the aqueous conversion of [AlF(OH)(H2O)4]⁺ (octahedral, singlet) to [AlF(OH)(H2O)3]⁺ (trigonal bipyramidal, singlet), balanced by liquid water; PBE0-D3(BJ)/SMD//B3LYP-D4 with no outer waters (remark: not checked against measurements); ΔG⦵ at 25 °C 7.5 kJ mol⁻¹